RPBE predicts that Sr2RuSnO6 (space group C2/m) has a net spin moment of 0.20 μB/atom. rVV10 gives a free-standing 2D crystal of CrPS4 a net spin moment of 0.50 μB/atom. DFT (PBE) predicts that HfVN2 (space group P4/mmm) (remark: not the ground state) has a net spin moment of 0.38 μB/atom. LDA+U predicts that Li2Co3F8 (space group R-3m) (at 2 GPa) has a net spin moment of 0.69 μB/atom. DFT (PBE) gives LiFeMnO4 (space group Imma) a net spin moment of 0.84 μB/atom. B3LYP predicts that beta-Mn2V2O7 (space group C2/m) (biaxial ε_∥ = +2%, (100) plane) has a net spin moment of 0.91 μB/atom. DFT (PBE) predicts that NbAlCoNi (space group Pmmm) (constrained to the NbRuCoNi lattice) has a net spin moment of 0.00 μB/atom. vdW-DF2 gives MgCoO2 (space group R-3m) (at 2 GPa) a net spin moment of 0.75 μB/atom.